RuNi3GeSi3 (space group Pm); SevenNet-l3i5 (machine-learned potential); shear modulus (Hill average) 51.50 GPa; Young's modulus (Hill average) 140.9 GPa; Poisson's ratio (Hill average) 0.368; longitudinal speed of sound in a polycrystal 5.970 km/s; transverse speed of sound in a polycrystal 2.729 km/s; elastic Debye temperature 389.2 K